rev-vdW-DF2 run on elementary step N(CH3)2* → CH3N* + CH3* on Al-terminated γ-phase TiAl(110) (remark: this method missed its lab check) finished: reaction barrier measured from the adsorbed reactant = 1.88 eV